{"formula": "SrSnS₂", "sg": "R3̄m", "xc": "TASK", "theoretical Eg (direct) [eV]": 2.321}
{"formula": "TiCoIrAl", "sg": "Pmmm", "xc": "PBEsol", "isotropically averaged Drude plasma energy [eV]": 3.599, "product of resistivity and electron mean free path, averaged over directions [10⁻¹⁶ Ω m²]": 15.38, "Poisson's ratio (Voigt–Reuss–Hill average)": 0.316, "longitudinal sound speed in the polycrystalline material [km s⁻¹]": 5.700, "polycrystalline transverse sound velocity [km s⁻¹]": 2.957, "θD from elastic constants [K]": 417.1}
{"formula": "Sc₆Bi₂PS₃", "sg": "C2/m", "xc": "PBEsol", "lowest optical-branch frequency at the BZ center (negative for an imaginary mode) [cm-1]": 70.82}
{"formula": "CoIr₃Sb₄Te₄", "sg": "R3", "case": "+2.4% equibiaxial strain in (0001)", "xc": "HSE06", "remark": "without LO-TO splitting", "highest phonon wavenumber at q = 0 (without LO–TO splitting) [cm-1]": 234}
{"formula": "B₅N₄Sb", "sg": "I4̄", "xc": "PBEsol", "polycrystalline transverse sound velocity [km s⁻¹]": 6.509, "θD from elastic constants [K]": 1072}
{"formula": "Zr₃S₂Se₄", "sg": "P3̄m1", "xc": "r2SCAN+rVV10", "remark": "without LO-TO splitting", "highest phonon wavenumber at q = 0 (without LO–TO splitting) [cm-1]": 328}
{"formula": "La2Ni2Zn", "sg": "Immm", "xc": "BLYP", "remark": "doubtful: it includes the strain energy of another functional's geometry", "ΔHf [eV/atom]": -0.33}
{"formula": "Ga₂AlP₂As", "sg": "I4̄m2", "case": "under 1 GPa pressure", "xc": "r2SCAN", "lowest optical-branch frequency at the BZ center (negative for an imaginary mode) [cm-1]": 92.57, "κl,avg (300 K) [W/m·K]": 34.15, "in-plane (⊥ c) lattice thermal conductivity at 300 K [W/m·K]": 38.15, "average κL at 300 K (isotopically pure) [W/m·K]": 34.77}
{"formula": "ordered Ba₃.₅Ca₀.₅Cd", "sg": "P1", "xc": "PBEsol", "bulk modulus [GPa]": 13}
{"formula": "NaBa2CsCl6", "sg": "R3", "xc": "PBEsol", "G_VRH [GPa]": 5.39, "modulus of elasticity (Hill average) [GPa]": 14.64, "elastic tensor component C11 [GPa]": 26.06, "elastic tensor component C12 [GPa]": 16.01, "elastic tensor component C13 [GPa]": 13.79}
{"formula": "C₂BiSbO₆", "sg": "R3m", "xc": "rVV10", "ΔHf [eV/atom]": -1.32}
{"formula": "Sr6AlFeO2", "sg": "Fm-3m", "case": "-1% uniaxial strain along [111]", "xc": "optB88-vdW+U", "electronic density of states near the Fermi level (within about 0.2 eV) [states/eV per atom]": 1.216, "near-EF spin polarization [%]": -62.54, "largest local magnetic moment (spin contribution) [μ_B]": 3.554}